First-principles data

Crystal  Symmetry  Case  Functional  Cell length a [angstrom]  Lattice constant b [angstrom]  Unit cell dimension c [angstrom]  Volumetric mass density [g/cc]  Average nearest-neighbor distance [angstrom]  Shortest Sc–neighbor distance in the first coordination shell [angstrom]
Y6ScInN8  P2/m  -0.8% uniaxial strain along [100]  r²SCAN  5.881  3.422  11.26  5.991  2.386  2.332